cotunnite HfO2 (Pnma) | DFT-r2SCAN | electronic dielectric permittivity ε$_{el}$ (r2SCAN meta-GGA) 5.32; vs lab value: HfO2 (phase not stated): electronic permittivity = 4 (refractive index squared)
Cu$_{2}$BeSiTe$_{4}$ (#82) | DFT-r2SCAN | electronic dielectric permittivity ε$_{el}$ (r2SCAN meta-GGA) 10.48